Within PET-OMat-S (machine-learned potential), HfV3Mg2C2 (space group P3m1) is found to have a lowest optical phonon at the zone centre (negative if imaginary) of 44.04 cm⁻¹.
Mg₃Zn₄Te₇ (space group Cm, monoclinic) was studied in SevenNet-l3i5 (machine-learned potential), where its lowest optical phonon at the zone centre (negative if imaginary) equals 37.40 cm⁻¹.
Within r2SCAN, RhPd₃Cu₄ (space group I4/mmm, tetragonal) is found to have a lowest optical phonon at the zone centre (negative if imaginary) of 82.63 cm⁻¹.
USi3 (space group Pm-3m) (+1.5% biaxial strain in the (001) plane) was studied in PET-OMat-S (machine-learned potential), where its lowest optical phonon at the zone centre (negative if imaginary) equals 164.1 cm⁻¹.
MnCo₃Al₂ (space group P-3m1, trigonal) was studied in PET-OMat-S (machine-learned potential), where its lowest optical phonon at the zone centre (negative if imaginary) equals 116.3 cm⁻¹.
Within SevenNet-l3i5 (machine-learned potential), CrMnCo₄Al₂ (space group P4/mmm, tetragonal) is found to have a lowest optical phonon at the zone centre (negative if imaginary) of 87.05 cm⁻¹.
Cu3RuF7 (space group Cm) was studied in PBEsol, where its lowest optical phonon at the zone centre (negative if imaginary) equals 29.59 cm⁻¹.
SrPdSe (space group I4₁md, tetragonal) was studied in PET-OMat-S (machine-learned potential), where its lowest optical phonon at the zone centre (negative if imaginary) equals 52.20 cm⁻¹.
ScCdIn2 (space group P4/mmm) was studied in MACE-MPA-0 (machine-learned potential), where its lowest optical phonon at the zone centre (negative if imaginary) equals 78.55 cm⁻¹.
AgLi₂PSe₄ (space group I-42m, tetragonal) was studied in PET-MAD-S 1.6+D3(BJ) (machine-learned potential), where its lowest optical phonon at the zone centre (negative if imaginary) equals 38.62 cm⁻¹.
Pd2CuSn (space group P4/mmm) was studied in SevenNet-l3i5 (machine-learned potential), where its lowest optical phonon at the zone centre (negative if imaginary) equals 72.43 cm⁻¹.
As₄N₆O (space group Pnnm, orthorhombic) was studied in MACE-MPA-0 (machine-learned potential), where its lowest optical phonon at the zone centre (negative if imaginary) equals -48.87 cm⁻¹.
Within SevenNet-0 (machine-learned potential), TaMoNiAl (space group F-43m, cubic) is found to have a lowest optical phonon at the zone centre (negative if imaginary) of 90.70 cm⁻¹.
Ta₃Cr₄ (space group I4/mmm, tetragonal) was studied in PBEsol, where its lowest optical phonon at the zone centre (negative if imaginary) equals 61.15 cm⁻¹.
Mg₃PN₃ (space group P6₃/mmc, hexagonal) was studied in PET-OMat-S (machine-learned potential), where its lowest optical phonon at the zone centre (negative if imaginary) equals -481.2 cm⁻¹.
Within SevenNet-0 (machine-learned potential), IrNi₆Cu (space group P4/mmm, tetragonal) is found to have a lowest optical phonon at the zone centre (negative if imaginary) of 113.3 cm⁻¹.
Within PET-MAD-S 1.6 (machine-learned potential), Li₂TlGaSe₄ (space group I-42m, tetragonal) is found to have a lowest optical phonon at the zone centre (negative if imaginary) of 56.60 cm⁻¹.
Within HSE12s, ZnCu₂Ag (space group P4/mmm, tetragonal) is found to have a lowest optical phonon at the zone centre (negative if imaginary) of 113.2 cm⁻¹.
Within PBEsol, LuAuO₂ (space group R-3m, rhombohedral) is found to have a lowest optical phonon at the zone centre (negative if imaginary) of 79.44 cm⁻¹, a mean electronic relative permittivity of 6.058, a long-wavelength refractive index (mean over directions) of 2.461 and a birefringence (extraordinary less ordinary index) of -0.188.
Ba₃Ag₂Bi₄ (space group C2/m, monoclinic) was studied in HSE06, where its lowest optical phonon at the zone centre (negative if imaginary) equals 27.63 cm⁻¹.
Within PBEsol, MnSi₂ (space group Fm-3m, cubic) is found to have a lowest optical phonon at the zone centre (negative if imaginary) of 288.1 cm⁻¹.
Ti5Co (space group P4/mmm) was studied in PBEsol, where its lowest optical phonon at the zone centre (negative if imaginary) equals 99.67 cm⁻¹.
Within PET-OMat-S (machine-learned potential), MgLu₂S₃ (space group P-3m1, trigonal) is found to have a lowest optical phonon at the zone centre (negative if imaginary) of 96.61 cm⁻¹.
Hf2TeSH2Br2 (space group Pm) was studied in SevenNet-l3i5+D3(BJ) (machine-learned potential), where its lowest optical phonon at the zone centre (negative if imaginary) equals 77.96 cm⁻¹.
Hf₂ReRh (space group P4/mmm, tetragonal) was studied in PET-OMat-S (machine-learned potential), where its lowest optical phonon at the zone centre (negative if imaginary) equals 89.51 cm⁻¹.
Within MACE-MPA-0 (machine-learned potential), La2CrCo3P4 (space group P-4m2) is found to have a lowest optical phonon at the zone centre (negative if imaginary) of 87.51 cm⁻¹.
C₁₀H₆O₆ (space group C2/c, monoclinic) (at 4.5 GPa) was studied in HSE06+D3(BJ), where its lowest optical phonon at the zone centre (negative if imaginary) equals 79.73 cm⁻¹.
TiCo2PdSi5 (space group P3m1) was studied in PET-OMat-S (machine-learned potential), where its lowest optical phonon at the zone centre (negative if imaginary) equals 85.93 cm⁻¹.
Within PET-OMat-S (machine-learned potential), Sb₆WO₁₂ (space group R-3, rhombohedral) is found to have a lowest optical phonon at the zone centre (negative if imaginary) of 57.34 cm⁻¹.
ScInAl₂O₆ (space group Cm, monoclinic) was studied in r2SCAN, where its lowest optical phonon at the zone centre (negative if imaginary) equals 97.01 cm⁻¹, its mean electronic relative permittivity equals 3.709 and its long-wavelength refractive index (mean over directions) equals 1.926.
Within PBEsol, Sc₃Ru₂Zn₄ (space group C2/m, monoclinic) is found to have a lowest optical phonon at the zone centre (negative if imaginary) of 73.51 cm⁻¹.
C₂₃H₁₁F₅O₂S₂ (space group P-1, triclinic) (at 2 GPa) was studied in rVV10, where its lowest optical phonon at the zone centre (negative if imaginary) equals 44.68 cm⁻¹.